Calculated properties

Calculations on CdZn7O8 in Amm2 with DFT-PBEsol yield an E_f of -1.4 eV atom⁻¹.

Calculations on Ge₂As₂S₂Te₃ in Cm with PET-OMat-S (machine-learned potential) yield an E_f of 0.0 eV atom⁻¹.

Calculations on BaSc₂NbO₆ in R32 with SevenNet-l3i5 (machine-learned potential) yield an E_f of -2.9 eV atom⁻¹.

Calculations on InGaPAs in Pm with DFT-PBE yield an E_f of -0.3 eV atom⁻¹.

With DFT-PBE, we obtain for Ru₂CoNiSi₈ in R3m an E_f of -0.4 eV atom⁻¹.

Calculations on CsMnVF₆ in Imma with PBE+U yield an E_f of -3.2 eV atom⁻¹.

With optB88-vdW, we obtain for WV₂ReS₈ in P6̄m2 an E_f of -0.9 eV atom⁻¹.

Calculations on K₄BiNbCl₁₂ in R3̄m with PW91 (remark: doubtful: it includes the strain energy of another functional's geometry) yield an E_f of -1.6 eV atom⁻¹.